DFT results

The (1 0 1) surface plane of Ag₂TeI₄ [No. 87] (11.0 Å thin film) was studied in HSEsol (remark: doubtful: it includes the strain energy of another functional's geometry), where its surface energy equals 0.07 J/m2.
The (110) surface of Nb3Rh [Fm-3m] (4.5 Å film) was studied in r²SCAN+SOC, where its surface energy equals 2.24 J/m2.